formula; symmetry; method; remark; ΔHf [eV/atom]; observed
Ag3AsO3; R3c, rhombohedral; AM05; doubtful: it includes the strain energy of another functional's geometry; -0.45; -
K2PdCl4; P4/mmm, tetragonal; optB88-vdW; doubtful: it includes the strain energy of another functional's geometry; -1.72; formation enthalpy -1095 kJ/mol (298 K)
ZnCdPb2O4; P4mm, tetragonal; MACE-MPA-0 (machine-learned potential); doubtful: it includes the strain energy of another functional's geometry; -1.11; -
CrVOF5; P1; PBE+U; -; -2.96; -